{"compound": "Na2PbCl4", "space_group": "Cmmm, no. 65", "method": "PBEsol", "hole conductivity effective mass (directional harmonic mean) [m0]": 1.741, "VRH shear modulus G [GPa]": 8.39, "Young's modulus (Voigt–Reuss–Hill average) [GPa]": 21.03, "Poisson's ratio (Voigt–Reuss–Hill average)": 0.254, "longitudinal wave speed cL in a polycrystal [km s⁻¹]": 2.713}